Within AM05, GeO8Si2Sn in P2/m (-2.4% biaxial strain in the (001) plane) is found to have a calculated smallest direct gap of 2.541 eV.
SnSi3 in R-3m was studied in DFT (PBE), where its calculated smallest direct gap equals 0.183 eV.
Within GW (G₀W₀@PBE), magnesium zinc oxide (Mg3ZnO4) in Pmmm is found to have a calculated smallest direct gap of 5.711 eV.
calcium hafnium zirconium sulfide (Ca2HfZrS6) in R3 was studied in B3LYP, where its calculated smallest direct gap equals 2.877 eV.